Calculated properties

Task: estimate the DD-r²SCANH result for chalcopyrite AgGaS2 (space group I-42d) (+1.5% biaxial strain in the (110) plane).
Answer: calculated energy gap 2.53 eV
As measured, unstrained AgGaS2 (chalcopyrite, I-42d) has a band gap of 2.76 eV.

Q: What does DFT (r2SCAN) give for AgCuV2O4 (space group P-6m2) (remark: doubtful)?
A: The cell volume per atom is 12.0 Å3/atom.

Task: estimate the PET-OMat-S (machine-learned potential) result for Co2LiSn (space group Fm-3m) (remark: without LO-TO splitting).
Answer: highest-frequency Γ mode without LO–TO splitting 411 cm^-1

Q: What does MS-B86bl give for PbB$_2$HfSe$_6$ (space group R-3)?
A: The heat of formation is -0.40 eV/atom.